Computed values

Calculations on the gas-phase reaction GaH2(nPr) → GaH3 + propene with ωB97M(2)//PBE0-D3(BJ) (remark: not checked against measurements) yield an enthalpy of reaction at 298 K of 103.6 kJ/mol. With CCSD(T)//PBE0-D3(BJ), we obtain for the gas-phase reaction Al(CH2CHCH2)I2 → AlI + CH2CHCH2I (remark: not checked against measurements) an enthalpy of reaction at 298 K of 247.4 kJ/mol. Calculations on the gas-phase reaction Nb(OEt)5 → Nb(OH)(OEt)4 + C2H4 with PBE0-D3(BJ) (remark: not checked against measurements) yield an enthalpy of reaction at 298 K of 73.0 kJ/mol and a reaction entropy at 298 K and 1 bar of 165 J/(mol K). Calculations on the gas-phase reaction Al(CH3)2Cp → AlCp + C2H6 with ωB97M(2)//PBE0-D3(BJ) (remark: not checked against measurements) yield an enthalpy of reaction at 298 K of 41.1 kJ/mol. With r²SCAN-D4//ωB97X-D3(BJ), we obtain for the gas-phase protolysis Rh(acac)3 + HI → Rh(acac)2I + Hacac (Hacac: acetylacetone (enol), acac: acetylacetonate) (remark: the same calculation in ωB97M-V missed its lab check on transition metals' reaction enthalpies) a ΔH_rxn at 298 K of 41.7 kJ/mol. With RPBE//PBE0-D3(BJ), we obtain for the gas-phase reaction Al(N(CH3)2)2F → Al(N(CH3)2)(CH3N)F + CH3 (remark: not checked against measurements) an enthalpy of reaction at 298 K of 315.1 kJ/mol. Calculations on the gas-phase reaction Si(NMe2)3(OtBu) → Si(NMe2)3(OH) + Me2C=CH2 with r²SCAN-D4//PBE0-D3(BJ) (remark: not checked against measurements) yield an enthalpy of reaction at 298 K of 62.4 kJ/mol. With r²SCAN-D4//ωB97X-D3(BJ), we obtain for the gas-phase reaction HfCl4 + Si(OH)(OSiH3)3 → Hf(OSi(OSiH3)3)Cl3 + HCl (second reactant: a molecular model of a lone silanol; surface modeled: silica) (remark: not checked against measurements) a ΔH_rxn at 298 K of -8.9 kJ/mol. Calculations on the gas-phase reaction MoBr5 + SiH4 → MoHBr4 + SiH3Br with r²SCAN-D4//PBE0-D3(BJ) (remark: not checked against measurements) yield an enthalpy of reaction at 298 K of -13.6 kJ/mol. Calculations on the gas-phase reaction In(vinyl)3 → InH(vinyl)2 + C2H2 with r²SCAN-D4//PBE0-D3(BJ) (remark: not checked against measurements) yield an enthalpy of reaction at 298 K of 164.4 kJ/mol. With RPBE//PBE0-D3(BJ), we obtain for the gas-phase reaction Pt(acac)2 → Pt(CH3C(O)CHCO)(acac) + CH3 (acac: acetylacetonate) (remark: not checked against measurements) an enthalpy of reaction at 298 K of 258.5 kJ/mol. With PW6B95-D3(BJ)//ωB97X-D3(BJ), we obtain for the gas-phase reaction HfCp2Cl2 + SiH3NHSiH3 → Hf(N(SiH3)2)Cp2Cl + HCl (second reactant: a molecular model of an imide bridge; surface modeled: silicon nitride) (remark: not checked against measurements) a ΔH_rxn at 298 K of 78.0 kJ/mol. Calculations on the gas-phase reaction Si(CH3)3(N(CH3)2) + Si(OH)2(OSiH3)2 → Si(CH3)3(OSi(OH)(OSiH3)2) + HN(CH3)2 (second reactant: a molecular model of a geminal silanol; surface modeled: silica) with PW6B95-D3(BJ)//ωB97X-D3(BJ) (remark: not checked against measurements) yield a ΔH_rxn at 298 K of -78.2 kJ/mol. Calculations on the gas-phase reaction between ZrCl4 and SiCl2 yielding the insertion product Zr(SiCl3)Cl3 with PBE0-D3(BJ)//ωB97X-D3(BJ) (remark: the same calculation in ωB97M-V missed its lab check on transition metals' reaction enthalpies; the bond is only partly broken in the product) yield a ΔH_rxn at 298 K of -57.9 kJ/mol. Calculations on the gas-phase reaction IrHF5 → IrF4 + HF with ωB97M(2)//PBE0-D3(BJ) (remark: not checked against measurements) yield an enthalpy of reaction at 298 K of -194.2 kJ/mol. Calculations on the gas-phase reaction SiH4 → SiH2 + H2 with CCSD(T)//PBE0-D3(BJ) yield an enthalpy of reaction at 298 K of 236.6 kJ/mol.